Q: What does DFT-r2SCAN give for an O atom (bonded to 1 In, 2 Ga and 1 Zn at 1.88 to 2.46 Å) in amorphous In-Ga-Zn oxide (In:Ga:Zn = 1:2:1) (defect-free, quenched sample 5) (remark: such values missed their lab check; a learned potential made the glass)?
A: The ¹⁷O C_Q is -2.15 MHz and the ηQ is 0.31.

Q: What does rev-vdW-DF2 give for H adatom on the Ru(0001) surface with an initial PF3 areal density of 2.9 nm⁻² (1.02 nm² cell)?
A: The smallest bond length between H of the adsorbate and Ru of the surface is 1.90 Å.